Simulation summary

* substitutional C on an O site with added H near the amorphous HfO$_{2}$/amorphous InGaZnO$_{4}$ interface, at a depth of 6.7 Å in amorphous InGaZnO$_{4}$ from interface 1: TASK (remark: one site in one model; a metastable level in HSE06; the glass itself may hold the carrier; the passivant doesn't stay bonded at the defect; includes a wider rearrangement of the stack; an unsure charge correction; its depth differs with its charge; the same calculation in HSE06 missed its lab check) transition level above valence band of amorphous InGaZnO4 (+4/+3) 0.48 eV, transition level above valence band of amorphous InGaZnO4 (+3/+2) 1.84 eV
* zinc-blende aluminum antimonide, substitutional barium on the aluminum site ($\mathrm{Ba_{Al}}$): G0W0 from r2SCAN + r2SCAN+rVV10 relaxation energies (remark: spin-orbit coupling matters here, and is left out; not converged with the cell's size; not checked against measurements) transition level above valence band (0/-1) 0.83 eV
* bare zinc-blende ZnS(110), etch step *ZnCl + HCl(g) → *ZnCl-Cl + H (on 1 S) (HCl splitting its H-Cl bond; once the site has reacted with 1 HCl), 1.22 nm² cell: HSE06-D3(BJ)//r2SCAN+rVV10 (remark: not checked against measurements; a barrierless path may exist; a higher saddle may lie on the way; the saddle covers only a later part of the step) activation barrier (from the adsorbed state) 0.43 eV, transition-state energy (relative to the separated reactants) -0.25 eV
* amorphous Ga-Zn-O with Ga:Zn = 2:1, Ga atom (neighbours O at 1.81, 1.83, 1.89 and 1.92 Å; nearest metal Ga at 2.72 Å; 3.09 Å from the defect) at interstitial H (charge +1; as a hydroxyl; nearest metals Zn at 2.3 Å, Ga at 2.4 Å, Zn at 2.8 Å, Ga at 3.0 Å and Ga at 3.1 Å): r2SCAN ΔSCF (remark: not checked against measurements; a learned potential made the glass; without the cell's charged background, about 0.2 eV higher per unit of positive charge) core-level Ga 2p binding-energy shift (relative to its element's mean in the defect-free film) 0.72 eV
* the reaction CH3CH2I* → CH3CHI* + H* on Ru(0001) precovered with 1.9 chd per nm², 1.59 nm² cell, chd: 1,3-cyclohexadiene: optB88-vdW//rev-vdW-DF2 (remark: the same calculation in rev-vdW-DF2 missed its lab check on clean surfaces' barriers; only an estimate, as no saddle converged; further bonds break past the saddle; the top lies below the separated reactants or products) activation barrier from the adsorbed reactant 0.71 eV
* transition state 1 in the aqueous-phase Ga–N scission of the GaN model cluster GaCl$_{2}$(H$_{2}$O)-NH$_{2}$ by HBr, 3 further explicit waters, etchant at 1 mol/L, its parts already together, a path on which the metal first binds the new group; at this point: Ga-Br forms: B3LYP-D4/C-PCM magnitude of the imaginary frequency 60 cm-1
* bare Mo(110) surface, one impact of a neutral 25 eV Ar atom, launched straight down at a 0 K slab, toward a spot 0.1 Å from the highest Mo atom, on a line 0.10 Å from a top Mo and 1.47 Å from another Mo 2.1 Å below the top, depths counted down from the highest host atom, negative values lying above it: r2SCAN molecular dynamics (remark: one trajectory, not a mean) depth of the projectile (at 41.7 fs) -1.82 Å, depth of the projectile (at 53.7 fs) -2.47 Å, depth of the projectile (at 65.3 fs) -3.10 Å, depth of the projectile (at 76.8 fs) -3.74 Å
* Be/Zr co-doped rocksalt GaN with 4.17% Be and 4.17% Zr on the cation sites, fully relaxed, single Ga$_{44}$Be$_{2}$Zr$_{2}$N$_{48}$ SQS: r2SCAN+rVV10 effective coordination number of N 5.6, mean bond length of N 2.088 Å
* cubic NiAl (nickel monoaluminide) (Pm$\bar{3}$m), zirconium diffusion by exchange with a vacancy, Zr_Ni + V_Ni start, lowest-energy pair with Zr on the Al site, rich limits from the elemental phases or spontaneous vacancy formation, competing phases ignored: DFT-r2SCAN (remark: this method missed its lab check; an upper bound; diffusion in real samples may be far faster) activation energy of diffusion with equilibrium vacancies (Ni-rich) 3.38 eV, activation energy of diffusion with equilibrium vacancies (Al-rich) 2.32 eV
* cubic SrTiO$_{3}$ (Pm-3m) containing 2.1×10²¹ cm⁻³ substitutional Mo on Ti sites (12.5% site fraction), neutral dopants on a regular lattice, r2SCAN cell of the dopant-free crystal, SOC off: DFT-r2SCAN (remark: not checked against measurements; its carriers are neither clearly free nor bound) calculated mean energy of the majority-spin impurity band in the gap (above the valence band edge) 2.19 eV, calculated bottom of the majority-spin impurity band in the gap (above the valence band edge) 1.65 eV, calculated top of the majority-spin impurity band in the gap (above the valence band edge) 2.47 eV, filling of the majority-spin impurity band in the gap 67 %, share on Mo of the majority-spin impurity band in the gap 58 %, share on Mo's neighbors of the majority-spin impurity band in the gap 15 %
* beta-silicon nitride, germanium–phosphorus defect pair ($\mathrm{Ge_{Si}}$–$\mathrm{P_{Si}}$), overall spin moment 1 μB when the defect charge is -2, 0 μB when it is -3: DFT-HSE06 (remark: it has rearranged away from the named sites; one charge is never the lowest (negative U); the pair isn't bound at some charges; such barriers missed their lab check, and real ones can be far lower) classical capture barrier from the configuration-coordinate curves (electron capture at charge -2) 0.01 eV, Marcus capture barrier (electron capture at charge -2) 0.01 eV, Marcus capture barrier (hole capture at charge -3) 2.09 eV
* Ga-site vacancy close to the Al$_{2}$O$_{3}$/In$_{0.5}$Ga$_{0.5}$As(001) interface (As-terminated substrate), 8.4 Å into the In0.5Ga0.5As from interface 2, the lower As-terminated (001) face of In0.5Ga0.5As against Al2O3, at a site bonded to 4 As, Fermi level at the VBM of In0.5Ga0.5As, against α-Ga: DFT-r2SCAN (remark: one site in one model; not checked against measurements) formation energy (charge -1) 3.63 eV, formation energy (charge -2) 3.65 eV, formation energy (charge -3) 4.04 eV
* zircon (ZrSiO$_{4}$), fluorine–nitrogen defect pair ($\mathrm{F_{O}}$–$\mathrm{N_{O}}$), charge -1, spin 1/2, about Cs symmetry, nucleus: Si with 4 O at 1.61 to 1.63 Å, 3.67 Å from the atom with the most spin, mean of 2 alike: PBEsol on HSE06 geometries (remark: this charge is never the stable one; the isotropic part lacks core polarization) isotropic ²⁹Si hyperfine coupling a -0.63 MHz, axial ²⁹Si hyperfine coupling b (A∥ = a + 2b) -0.73 MHz
* hexagonal La2O3 (P-3m1), Hf on La's site next to a vacancy of La, charge 0, on the O site with 4 La at 2.37 to 2.45 Å, atom: O with 3 La at 2.28 to 2.32 Å, 2.5 Å from the defect: r2SCAN ΔSCF (remark: such values missed their lab check) core-level O 1s binding-energy shift (relative to the same site in the perfect crystal) -0.43 eV, core-level O 1s binding-energy shift (relative to the mean over O's sites in the perfect crystal) -0.30 eV, initial-state part of the O 1s shift (relative to the same site in the perfect crystal) -0.39 eV, final-state (screening) part of the O 1s shift (relative to the same site in the perfect crystal) -0.04 eV
* the transition state of the gas-phase protolysis Ti(N(CH3)2)3Cp + CH3OH → Ti(N(CH3)2)3(CH3O) + CpH, singlet path: ωB97X-D3(BJ) Ti-C distance (breaking bond) 2.91 Å, Ti-C Mayer bond order (breaking bond) 0.43, H-O distance (breaking bond) 1.23 Å, H-O Mayer bond order (breaking bond) 0.39, Ti-O distance (forming bond) 1.99 Å, Ti-O Mayer bond order (forming bond) 0.51
* MgO (Fm-3m), Ga on Mg's site next to Ti on Mg's site, charge 0, spin 1/2, about C2v symmetry, nucleus: Ti with 6 O at 2.05 to 2.34 Å, part of the defect and with the most spin: DFT-HSE06 (remark: this charge is never the stable one) net spin on the atom (in its Voronoi cell) 0.994 electrons, net s spin on the atom (in its PAW sphere) 0.008 electrons, net p spin on the atom (in its PAW sphere) 0.010 electrons, net d spin on the atom (in its PAW sphere) 0.933 electrons